First-principles data

PBE run on zinc-blende tin monocarbide(110) surface (F-43m), H-capped slab of thickness 9.0 Å finished: E_vac − E_CBM = 2.82 eV
r2SCANh run on SiC (P3m1), neutral Si vacancy (site 1 of 3), 24-atom cell finished: calculated E_gap (HOMO-LUMO) = 0.796 eV
r2SCAN run on tetragonal BaSrNb2O6 (P4/mmm), neutral Nb-site vacancy (V(Nb)), 30-atom supercell finished: density of states within about 0.4 eV of the Fermi energy = 0.147 states/eV per atom
BLYP run on Cd2SnS3 (P-3m1), neutral Cd-on-Sn antisite, 24-atom cell, from the pure elements (remark: doubtful: it includes the strain energy of another functional's geometry) finished: formation energy = -0.60 eV